Calculated properties

With r²SCAN+rVV10, we obtain for Ru on the Ga site (site 2 of 2) in Ca1 Ga4 O7 (No. 15) (site fraction 1/16) a net spin magnetisation per cell of 1 μ_B. With r²SCAN+rVV10, we obtain for Zr on the Sc site in Al1 Lu2 O6 Sc1 (No. 146) (site fraction 1/4) a net spin magnetisation per cell of 1 μ_B and a largest single-site spin moment (m_max) of 0.164 μ_B. Calculations on a neutral W vacancy (site 2 of 4) in W4MoS7Se3 (Cm) (30-atom cell) with rVV10 (remark: doubtful) yield a net spin magnetisation per cell of 0.220 μ_B and a largest single-site spin moment (m_max) of 0.034 μ_B. Calculations on Ag on the Mg site in Au1 F5 Mg1 (No. 2) (site fraction 1/4) with r²SCAN+rVV10 yield a net spin magnetisation per cell of 1 μ_B and a largest single-site spin moment (m_max) of 0.601 μ_B. With DFT-LDA, we obtain for Ga on the Sb site in Sb1 Sr2 (No. 139) (site fraction 1/10) a net spin magnetisation per cell of 0.000 μ_B and a largest single-site spin moment (m_max) of 0.000 μ_B. Calculations on Si on the Bi site in NaBiTi2O6 (NBT) (No. 99) (site fraction 1/4) with r2SCAN meta-GGA yield a net spin magnetisation per cell of 1 μ_B and a largest single-site spin moment (m_max) of 0.100 μ_B. Calculations on Fe on the Mn site in NaMnCl3 (sodium manganese trichloride) (No. 148) (site fraction 1/6) with vdW-DF yield a net spin magnetisation per cell of 29 μ_B and a largest single-site spin moment (m_max) of 4.493 μ_B. Calculations on neutral interstitial O in Ca1 Fe1 O6 Te1 (No. 149) (27-atom simulation cell) with LAK yield a net spin magnetisation per cell of 8 μ_B and a largest single-site spin moment (m_max) of 1.995 μ_B. With DFT (PBEsol), we obtain for Si substituting for Bi (site 2 of 2) in SrPdBi2O6 (R3) (1 in 8) a net spin magnetisation per cell of 1 μ_B and a largest single-site spin moment (m_max) of 0.146 μ_B. With DFT-LDA, we obtain for a neutral S-site vacancy (site 3 of 4) in a sheet of Hf2 S4 Se2 Zr1 (27-atom simulation cell) (remark: doubtful) a net spin magnetisation per cell of 0.469 μ_B and a largest single-site spin moment (m_max) of 0.058 μ_B. Calculations on Na on the Al site (4-fold site) in brownmillerite C2A (site fraction 1/8) with r2SCAN meta-GGA (remark: doubtful: the moment doesn't fit the electron count, so bands are partly filled on this k-mesh) yield a net spin magnetisation per cell of 1.778 μ_B and a largest single-site spin moment (m_max) of 0.450 μ_B. Calculations on a neutral Si-site vacancy (site 7 of 10) in Ge1 Si10 Sn3 (No. 160) (42-atom simulation cell) with r2SCAN meta-GGA yield a net spin magnetisation per cell of 0.000 μ_B and a largest single-site spin moment (m_max) of 0.000 μ_B. Calculations on As on the S site (site 2 of 6) in Ag1 Bi1 P2 S6 (No. 2) (site fraction 1/24) with TM yield a net spin magnetisation per cell of 0.999 μ_B and a largest single-site spin moment (m_max) of 0.274 μ_B. With r2SCAN meta-GGA, we obtain for Se on the I site in I6 V1 Zr1 (No. 162) (site fraction 1/18) (remark: not the ground state) a net spin magnetisation per cell of 8 μ_B and a largest single-site spin moment (m_max) of 2.636 μ_B. With HSE06 hybrid DFT, we obtain for a neutral Mo-on-Te antisite defect (next to 3 Mo) in ordered W0.25Mo0.75STe (No. 25) (24-atom simulation cell) a net spin magnetisation per cell of 2 μ_B and a largest single-site spin moment (m_max) of 2.002 μ_B. Calculations on a neutral Br-site vacancy (site 1 of 2) in Br3 Cs4 H1 (No. 65) (32-atom simulation cell) with DFT (PBEsol) yield a net spin magnetisation per cell of 1 μ_B and a largest single-site spin moment (m_max) of 0.017 μ_B. With rev-vdW-DF2, we obtain for a neutral Al-on-Sb antisite defect in ordered AlP0.8Sb0.2 (No. 82) (40-atom simulation cell) a net spin magnetisation per cell of 1.998 μ_B and a largest single-site spin moment (m_max) of 0.157 μ_B. Calculations on Co on the Ca site in Ca1 O5 V2 (No. 11) (site fraction 1/4) with BLYP (remark: doubtful: the moment doesn't fit the electron count, so bands are partly filled on this k-mesh) yield a net spin magnetisation per cell of 2.868 μ_B and a largest single-site spin moment (m_max) of 2.322 μ_B. With DFT-LDA, we obtain for Cr on the Si site (site 5 of 5) in 15R-carborundum (site fraction 1/35) a net spin magnetisation per cell of 2 μ_B and a largest single-site spin moment (m_max) of 1.805 μ_B. Calculations on a neutral Pt-on-Ni antisite defect (site 1 of 3) in Ni3 O6 Pt1 (No. 146) (40-atom simulation cell) with EV93 yield a net spin magnetisation per cell of 0.004 μ_B and a largest single-site spin moment (m_max) of 1.446 μ_B. With r²SCAN+rVV10, we obtain for F substituting for O (site 2 of 6) in MgScTaO5 (Amm2) (1 in 30) a net spin magnetisation per cell of 1 μ_B and a largest single-site spin moment (m_max) of 0.271 μ_B. With r2SCAN meta-GGA, we obtain for neutral interstitial Se in Ag3 Rb1 Se2 (No. 164) (36-atom simulation cell) a net spin magnetisation per cell of 2 μ_B and a largest single-site spin moment (m_max) of 0.650 μ_B. With DFT (PBEsol), we obtain for Ge substituting for Sb in CsRbCd2Sb2 (P-3m1) (1 in 8) (remark: doubtful) a net spin magnetisation per cell of 0.439 μ_B and a largest single-site spin moment (m_max) of 0.115 μ_B. Calculations on P on the Cu site in Cu2O (dicopper oxide) (No. 224) (site fraction 1/32) with r²SCAN+rVV10 (remark: doubtful: the moment doesn't fit the electron count, so bands are partly filled on this k-mesh) yield a net spin magnetisation per cell of 1.852 μ_B and a largest single-site spin moment (m_max) of 0.326 μ_B. Calculations on vanadium on the Si site in Cd1 Na2 Se4 Si1 (No. 82) (site fraction 1/4) with r2SCAN meta-GGA yield a net spin magnetisation per cell of 0.999 μ_B and a largest single-site spin moment (m_max) of 1.099 μ_B. With r2SCAN meta-GGA, we obtain for a neutral O-site vacancy (4-fold site) in Ba1 Co2 O8 P2 (No. 148) (52-atom simulation cell) a net spin magnetisation per cell of 24 μ_B and a largest single-site spin moment (m_max) of 2.665 μ_B. With r²SCAN+rVV10, we obtain for Nb on the Sn site in F8 Sn1 Sr2 (No. 12) (site fraction 1/4) a net spin magnetisation per cell of 1 μ_B and a largest single-site spin moment (m_max) of 0.552 μ_B. With WC, we obtain for Ru on the Al site in rhombohedral perovskite lanthanum aluminum oxide (25% Ru substitution) a net spin magnetisation per cell of 1 μ_B and a largest single-site spin moment (m_max) of 0.547 μ_B. Calculations on Pb on the In site in Al1 In1 Te4 Zn1 (No. 82) (site fraction 1/8) with r2SCAN meta-GGA (remark: doubtful: the moment doesn't fit the electron count, so bands are partly filled on this k-mesh) yield a net spin magnetisation per cell of 0.750 μ_B and a largest single-site spin moment (m_max) of 0.090 μ_B. With r2SCAN meta-GGA, we obtain for Al on the Mn site (site 2 of 2) in alpha-manganese(II) molybdate (No. 12) (12.5% Al substitution) (remark: not the ground state) a net spin magnetisation per cell of 34 μ_B and a largest single-site spin moment (m_max) of 4.251 μ_B. With r²SCAN+rVV10, we obtain for Rh on the Zr site in scheelite zirconium orthogermanate (site fraction 1/8) a net spin magnetisation per cell of 1 μ_B and a largest single-site spin moment (m_max) of 0.599 μ_B. Calculations on P substituting for S (site 1 of 2) in Ag2Ga2S3Te (C2) (1 in 12) with DD-r²SCANH (remark: doubtful) yield a net spin magnetisation per cell of 1 μ_B.